DFT results

AlMg3Yb4 [Im-3m] | r2SCAN meta-GGA | modulus of elasticity in shear 24 GPa | elastic modulus 59 GPa
rubidium tetrafluoroaluminate (RbAlF4) [P4/mbm] | r2SCAN meta-GGA | modulus of elasticity in shear 37 GPa | elastic modulus 89 GPa